Calculated properties

Task: estimate the ωB97M-V/C-PCM//B3LYP-D4 result for the Sn–N bond-breaking reaction of Sn(OH)3-NHSn(OH)3 (a cluster representing an oxidized tin nitride surface) with F⁻ in water (extra explicit waters: 3, etchant: 1 M, path: new group binds to the metal first) (remark: this method missed its lab check; the change with temperature is unreliable; the metal has fewer neighbors than in many solids, so may react far more easily than its film; the metal may hold too few waters; ωB97M-V's barriers on metals are below measured ones; forms with a further bridge, which can be much lower, were left out).
Answer: log₁₀(k_TST/s⁻¹) per bond (80 °C, [etchant] = 1 M) 3.6

Task: estimate the CCSD(T)//ωB97X-D3(BJ) result for the gas-phase protolysis VOCl3 + HN(CH3)2 → VO(N(CH3)2)Cl2 + HCl (remark: the same calculation in ωB97M-V missed its lab check on activation energies; its basis overbinds saddles with such heavy atoms, so the barrier is probably too low).
Answer: activation enthalpy at 298 K relative to the separated reactants on the singlet surface 31.9 kJ mol⁻¹

Task: estimate the LAK with a full core hole on r2SCAN geometries result for an O atom (neighbours In at 2.09 Å (which has 5 O), In at 2.13 Å (5 O), In at 2.22 Å (6 O), In at 2.60 Å (6 O)) in amorphous mixed oxide of indium, gallium and zinc in the atomic proportions 10:1:1 (quenched sample no. 6, free of defects, convolved with a 1 eV broadening function, energies calibrated on the observed peak of ZnO) (remark: such values missed their lab check; a learned potential made the glass).
Answer: oxygen K-edge XAS onset (0.25 Mb cross-section threshold) 531.05 eV, center of mass of the O K-edge XAS spectrum between 528 and 548 eV 537.96 eV, position of the 1st of 3 absorption peaks at the O K edge 532.2 eV, O K-edge XAS peak position (peak 2 of 3) 534.9 eV and O K-edge photoabsorption peak location (no. 3 of 3) 538.3 eV

Task: estimate the r2SCAN result for an O atom (bonded to 3 Ga; 2.45 Å from the defect) (the higher in shift of 2 such) at interstitial H (charge -1; as a hydroxyl; nearest metals Ga at 2.5 Å, Ga at 2.6 Å, Ga at 3.1 Å, Ga at 3.1 Å and Ga at 3.2 Å) in amorphous Ga2O3 (remark: not checked against measurements; a learned potential made the glass; metals trap two of the electrons; includes a lasting rearrangement of the glass; without the cell's charged background, about 0.2 eV higher per unit of positive charge; with the core hole its sign may differ).
Answer: initial-state O 1s core-level binding energy shift relative to the O average in the defect-free film 0.15 eV and initial-state contribution to the O 1s binding energy shift, referenced to the same atom with no defect present -0.15 eV

Q: What does HSE06 give for interstitial C in zinc-blende GaAs (F-43m) (net spin 1 μB at charge +1 and 2 μB at charge 0, in a metastable form at charge +1) (remark: the spin is unsure; such values missed their lab check)?
A: The FWHM at 0 K of the luminescence from electron capture by a centre of charge +1 is 0.14 eV.

Q: What does r2SCAN give for interstitial H next to interstitial O in monoclinic HfO2 (P21/c) (net spin 0 μB at charge +1 and 1 μB at charge 0, in a metastable form at charge 0) (remark: one charge is never the lowest (negative U); this method missed its lab check)?
A: The (+/0) charge transition level above the VBM is 1.58 eV and the (+/0) charge transition level below the CBM is 3.01 eV.

Q: What does harmonic transition-state theory on rev-vdW-DF2 give for cleavage of RuH2(PF3)4* into RuH(PF3)4* + H* on a RuAl(100) slab terminated by Al and pre-covered by 4.3 C2H5 per nm² (surface cell area 1.61 nm²) (remark: this method missed its lab check on clean surfaces' barriers; an adsorbed state may be short-lived; only a state on top of the layer, and a chemisorbed one may have been missed; the program warned about an electronic state; may be too fast, as any rise to the separated fragments isn't counted)?
A: The log10 of the rate constant of the forward reaction in s⁻¹ at 200 °C is 0.0, the log10 of the rate constant of the forward reaction in s⁻¹ at 300 °C is 2.2 and the log10 of the rate constant of the forward reaction in s⁻¹ at 400 °C is 3.8.

Task: estimate the r2SCAN result for Ce_Zn in rhombohedral GaInZnO4 (R3m, no. 160) (ordered model, q = +2).
Answer: off-center displacement of Ce 0.05 Å